Calculated properties

formula	space group	case	functional	result
AlHfPt	P6̄2c, no. 190	neutral missing Hf atom, 36-atom simulation cell, with respect to the elemental phases	MACE-MPA-0 (machine-learned potential)	formation energy 3.07 eV
Fe₂SnZr	Fm3̄m, no. 225	-	r2SCAN meta-GGA	onset of the high-absorption region (α ≥ 10/μm) 1.044 eV; index of refraction at 589 nm 4.356; index of refraction at 193 nm 1.705; 193 nm extinction coefficient 2.244